## tetragonal In2MgGeN4 (I-42m, #121)
PET-OMAD-S (machine-learned potential) results
G_H: 60.55 GPa
modulus of elasticity (Hill average): 158.7 GPa
elastic stiffness coefficient c11: 199.0 GPa
elastic stiffness coefficient c12: 107.4 GPa
elastic stiffness coefficient c13: 118.5 GPa
elastic stiffness coefficient c33: 169.3 GPa

## orthorhombic AlPt2La2 (Immm, #71)
MACE-MPA-0 (machine-learned potential) results
G_H: 26.56 GPa
modulus of elasticity (Hill average): 72.50 GPa
isotropic Poisson ratio (VRH): 0.365
longitudinal sound velocity v_l (polycrystalline): 3.554 km s⁻¹
speed of sound (shear waves, polycrystal): 1.640 km s⁻¹
Debye temperature derived from elastic moduli: 192.4 K

## rhombohedral AuSr2N (R-3m, #166)
DFT-PBEsol results
G_H: 25.22 GPa
modulus of elasticity (Hill average): 64.50 GPa
elastic stiffness coefficient c11: 79.40 GPa
elastic stiffness coefficient c12: 28.77 GPa
elastic stiffness coefficient c13: 32.95 GPa

## tetragonal AuNa2H5 (I4mm, #107)
PET-OMat-S (machine-learned potential) results
G_H: 12.00 GPa
modulus of elasticity (Hill average): 29.59 GPa
elastic stiffness coefficient c11: 33.80 GPa
elastic stiffness coefficient c12: 11.74 GPa
elastic stiffness coefficient c13: 10.48 GPa
elastic stiffness coefficient c33: 33.31 GPa

## tetragonal SnInCuTe4 (I-4, #82)
MACE-MPA-0 (machine-learned potential) results
G_H: 13.30 GPa
modulus of elasticity (Hill average): 33.82 GPa
elastic stiffness coefficient c11: 33.24 GPa
elastic stiffness coefficient c12: 17.63 GPa
elastic stiffness coefficient c13: 20.91 GPa
elastic stiffness coefficient c33: 37.70 GPa

## hexagonal LaTeF (P6_3/mmc, #194)
PET-MAD-S 1.6 (machine-learned potential) results
G_H: 34.09 GPa
modulus of elasticity (Hill average): 87.88 GPa
elastic stiffness coefficient c11: 135.1 GPa
elastic stiffness coefficient c12: 64.51 GPa
elastic stiffness coefficient c13: 38.59 GPa
elastic stiffness coefficient c33: 91.55 GPa

## orthorhombic NiCu2W (Pmmm, #47)
PET-OMat-S (machine-learned potential) results
G_H: 57.00 GPa
modulus of elasticity (Hill average): 155.6 GPa
isotropic Poisson ratio (VRH): 0.365
longitudinal sound velocity v_l (polycrystalline): 4.710 km s⁻¹
speed of sound (shear waves, polycrystal): 2.171 km s⁻¹
Debye temperature derived from elastic moduli: 312.2 K

## hexagonal TiZrAs2 (P-6m2, #187)
PET-OMat-S (machine-learned potential) results
G_H: 65.47 GPa
modulus of elasticity (Hill average): 165.7 GPa
elastic stiffness coefficient c11: 172.7 GPa
elastic stiffness coefficient c12: 76.14 GPa
elastic stiffness coefficient c13: 93.24 GPa
elastic stiffness coefficient c33: 194.2 GPa